First-principles data

MgNi2O4 (space group Fd-3m) by r²SCAN → formation enthalpy -1.6 eV/atom
HfRuGa2 (space group Cmcm) by r2SCAN+rVV10 (remark: doubtful: it includes the strain energy of another functional's geometry) → formation enthalpy -0.5 eV/atom
monoclinic Cu4Sn2SeSTe4 (space group Cm, no. 8) by GGA-PBEsol → formation enthalpy -0.2 eV/atom
monoclinic PtSeS (space group Pm, no. 6), ordered Pm structure with 46% unlike-atom pairs by LDA (remark: doubtful: it includes the strain energy of another functional's geometry) → formation enthalpy -0.4 eV/atom
trigonal Ga3Al3N4Sb2 (space group P3m1, no. 156) by r²SCAN → formation enthalpy -0.7 eV/atom
Hf3CoNi2Si3 (space group P3m1) by BLYP (remark: doubtful: it includes the strain energy of another functional's geometry) → formation enthalpy -0.4 eV/atom
tetragonal CuBSeS (space group P-4, no. 81) by PET-MAD-S 1.6 (machine-learned potential) → formation enthalpy -0.3 eV/atom
tetragonal MgO10 (space group P4/mmm, no. 123) by vdW-DF-C09 → formation enthalpy -0.4 eV/atom
rhombohedral ordered MoSn0.5Si0.5 (space group R3m, no. 160) by RPA@r2SCAN → formation enthalpy 0.2 eV/atom
tetragonal Cs2TlScCl6 (space group P4/mmm, no. 123) by r²SCAN → formation enthalpy -2.0 eV/atom
TaSn3S4Te4 (space group Pm) by optPBE-vdW (remark: doubtful: it includes the strain energy of another functional's geometry) → formation enthalpy -0.3 eV/atom
hexagonal HgO (space group P6_3mc, no. 186) by HSE (remark: doubtful: it includes the strain energy of another functional's geometry) → formation enthalpy -0.1 eV/atom; vs experiment: HgO (red, Pnma): formation enthalpy -90.8 kJ/mol (298.15 K)